Formula; Symmetry; Case; Functional; Lattice parameter a [Å]; Cell parameter along the b axis [Å]; Length of lattice vector c [Å]; ρ [g cm⁻³]; Average distance from each atom to its closest neighbor [Å]; Minimum first-shell distance around N [Å]
C10H4N2S2; P-1; -1% biaxial strain in the (010) plane; HSE06+D3; 3.842; 7.577; 8.061; 1.563; 1.235; 1.158